DFT results

At the DFT (r2SCAN) level, a Si vacancy decorated with 4 H atoms near the interface of Si3N4 on Si(001) (distance from interface 1 into the Si: 1.2 Å) (remark: one site in one model; includes a wider rearrangement of the stack; the carrier is trapped on other atoms nearby; not checked against measurements) shows a binding energy w.r.t. 4 gas-phase H atoms (positive when bound), mid-gap Fermi level of Si of 11.28 eV and an Eb relative to 4 isolated H atoms (Eb > 0 if bound), EF at the conduction band minimum of Si of 10.90 eV.